gaseous tris(tert-butyl)aluminium (Al(tBu)3), C atom (bonded to 3 H and C; one of 9 alike), molecule in isolation / RPBE ΔSCF on r²SCAN+rVV10 geometries (remark: its lab check passed, but lacked some of these elements) / carbon 1s ionisation energy referred to the vacuum level and calibrated against one measured line 290.00 eV / C 1s XPS peak shift in binding energy, referenced to C with 4 bonded H neighbours in CH₄ vapour -0.84 eV
AlClF₂(a) → AlF₂(a) + Cl(a) on the Al-terminated (110) face of Al₃Ti / RPBE//rev-vdW-DF2 (remark: this method puts whole depositions too far uphill) / ΔE of reaction with adsorbates at infinite separation 0.35 eV
acid dissociation [Y(OH)₂(H₂O)₅]⁺ ⇌ [Y(OH)₃(H₂O)₄] + H⁺ in water / ωB97M-V/SMD//B3LYP-D4 with no outer waters and a literature proton hydration energy (remark: this method missed its lab check; the method's mean absolute error on like measurements is 4.1 log units) / pKa value at 25 °C 11.9 / ΔrG⦵(25 °C) 67.9 kJ/mol
HexSH adsorbed on amorphous Si3N4 with 4.3 NH2 and 4.3 NH per nm², non-dissociative adsorption, θ = 0.86 nm⁻² / HSE06-D3//r²SCAN+rVV10 (remark: not checked against measurements; one small patch, and a learned potential made the glass; the surface is metastable, as it has a lower form) / Ead (negative values indicate attraction to the surface) -1.02 eV
wurtzite CdSe (P63mc), Ti on Cd's site / HSE06 (remark: this method missed its lab check) / highest thermodynamically stable charge state 2 e / lowest value of q among the stable charge states 0.00 e
CsCl-type NiAl(110) / C11b MoSi2(110) junction, stacking from bottom to top, 8:5 coincidence cell, strain ≤ 1.7%, close-packed rows rotated by 24° from one crystal to the next / r²SCAN + Landauer transport (remark: this method missed its lab check on sharp joins of pure metals; an idealized interface; sensitive to the cell, as the crystal has few channels) / specific resistance 9.98 fΩ m² / avg. electron reflectance as seen from the bottom NiAl side 93.5 % / mean interface reflection probability for electrons from the upper MoSi₂ 41.0 % / areal Landauer conductance 0.06744 ×10¹⁵ S/m²
fluorine incorporated in place of oxygen in an amorphous oxide of In, Ga and Zn in the atomic ratio 1:2:1, original site bonds O–Ga 1.84 Å, O–Zn 1.92 Å, O–In 2.10 Å, EF = E_CBM, chemical potentials from ½F₂ and ½O₂ / HSE06 (remark: a learned potential made the glass; not checked against measurements; one site in one model) / E_form, charge state +1 -0.50 eV / E_form, charge state -1 0.40 eV
amorphous In-Ga-Zn-O (In:Ga:Zn = 1:1:2), O atom (of a hydroxyl; neighbours Zn at 1.92 Å (which has 4 O), Zn at 2.01 Å (4 O), In at 2.45 Å (6 O); H at 0.988 Å; 0.99 Å from the defect) at interstitial H (charge +1; as a hydroxyl; nearest metals Zn at 2.3 Å, Zn at 2.5 Å, Ga at 2.5 Å, In at 2.9 Å and Ga at 3.0 Å), broadening of 1 eV, energy axis shifted so the ZnO peak matches experiment / r²SCAN with half a core hole (remark: such values missed their lab check; a learned potential made the glass) / oxygen K-edge XAS onset (0.25 Mb cross-section threshold) 534.01 eV / center of mass of the O K-edge XAS spectrum between 528 and 548 eV 540.18 eV / photon energy of the 1st of 2 absorption maxima at the oxygen K edge 540.3 eV / energy of the 2nd of 2 peaks in the O K-edge XANES 546.5 eV
gaseous Zr(NH2)2, name: diamidozirconium / ωB97X-D3(BJ) (remark: a ground state's spin is unsure) / charge on the Zr atom from Hirshfeld population analysis (HPA) 0.36 e / Hirshfeld fragment charge of each amide (NH2) ligand -0.18 e
GaN (No. 186), WZ, (101̄0)[0001] shear loading, other σij = 0 / RPBE / true shear stress τ at γ = 1.4% 1.22 GPa / true shear stress τ at γ = 3.5% 3.04 GPa / true shear stress τ at γ = 7% 6.05 GPa / true shear stress τ at γ = 10.5% 9.02 GPa / true shear stress τ at γ = 14% 11.9 GPa / true shear stress τ at γ = 17.5% 14.7 GPa
RhCl(PF₃)₂_ads + SiH₃_ads → Rh(PF₃)₂_ads + SiH₃Cl_ads over MnP-type RhSi(011) with Si termination (cell axes b < a < c) / optB88-vdW//rev-vdW-DF2 (remark: the same calculation in rev-vdW-DF2 missed its lab check) / ΔE‡ from the separately adsorbed reactants 0.85 eV
one O₂ molecule on freestanding N-doped porous graphene (pore of one missing six-atom ring, 6 substitutional N atoms at the rim), saddle-point configuration for penetration / r²SCAN+rVV10 / centre-of-mass height above the mid-plane of the sheet 0.01 Å / lateral COM distance from the defect centre 0.00 Å / acute angle between the molecule's axis and the sheet's normal 0 degrees / QTAIM charge of the molecule 0.00 e / smallest separation between oxygen in the molecule and nitrogen in the sheet 2.91 Å / O-O bond length in the molecule 1.213 Å
Cu_i in amorphous SnO₂, net charge +2, Fermi energy at midgap, cell average over ground-state sites / HSE06 on r²SCAN geometries (remark: not checked against measurements; a learned potential made the glass) / insertion energy relative to an isolated Cu atom -5.76 eV
interstitial carbon impurity in an asymmetric Σ75 coincidence boundary of fcc iridium, (3 4̄ 0)/(2 1̄1 10), 52.2°, site ranked 3 of 160 by stability with a machine-learned interatomic potential (1 = most stable), 0.9 solute atoms/nm² / LAK + Landauer transport (remark: the same calculation in r2SCAN missed its lab check on pure metals' clean boundaries) / additional specific resistance due to the solute 0.002 fΩ m² / specific resistance 0.617 fΩ m² / mean electron reflectivity seen from the (3 4̄ 0) grain 55.5 % / mean electron reflectivity seen from the (2 1̄1 10) grain 54.8 % / areal Landauer conductance 0.8929 ×10¹⁵ S/m²
SiF₂ adsorbed on CsCl-type RuSi(110) with Ru/Si termination / r²SCAN+rVV10//rev-vdW-DF2 (remark: the same calculation in rev-vdW-DF2 missed its lab check on binding energies) / harmonic-oscillator adsorption free energy at 10 Pa, 200 °C -1.44 eV / harmonic-oscillator adsorption free energy at 10 Pa, 300 °C -1.19 eV / harmonic-oscillator adsorption free energy at 10 Pa, 400 °C -0.94 eV
[Cr(H₂O)₆]³⁺(aq) + C₆H₅N₃(aq) ⇌ [Cr(C₆H₅N₃)(H₂O)₅]³⁺(aq) + H₂O, ligand, in any protonation state: benzotriazole / LC-ωPBE-D3(BJ)/SMD//B3LYP-D4 with no outer waters (remark: the same calculation in ωB97M-V/SMD missed its lab check; the method's mean absolute error on like measurements is 8.8 log units) / log10 of the stability constant at 25 °C 2.7